DFT results

At the r2SCAN level, Zn on Zr's site in monoclinic ZrO2 (space group P21/c) (charge -2) shows a distance between Zn and its nearest O neighbour of 2.00 Å, a spring constant for stretching between zinc and the closest oxygen atom of 4.1 eV/Å², a d(Zn–O) for the 2nd closest O atom of 2.06 Å, a k_stretch(Zn–O) for the 2nd closest O atom to Zn of 1.8 eV/Å², an interatomic distance r(Zn–O) to the 3rd closest O atom of 2.16 Å and a spring constant for stretching between zinc and the 3rd closest oxygen atom of -0.1 eV/Å².
According to r2SCAN, ZnInGaO4 (IGZO) (space group R3m) (modeled as an ordered crystal) has a distance between Zn and its nearest O neighbour of 1.97 Å, a spring constant for stretching between zinc and the closest oxygen atom of 5.5 eV/Å², a Zn–O distance (2nd to 4th nearest O atoms) of 2.00 Å, a Zn–O stretching force constant for the 2nd to 4th nearest O atoms of 4.9 eV/Å², a Zn–O distance (5th nearest O atom) of 2.52 Å and a spring constant along the line from zinc to the 5th closest oxygen atom of -0.7 eV/Å².